When La on Hf's site next to Y on Hf's site in HfSiO4 (I41/amd) (charge 0, spin 1, about C1 symmetry) is calculated with HSE (remark: the defect's images may have set the spin's place), the total hafnium spin population is -0.03 electrons, the total lanthanum spin population is 0.02 electrons, the total oxygen spin population is 2.05 electrons, the total silicon spin population is -0.03 electrons and the total yttrium spin population is 0.00 electrons.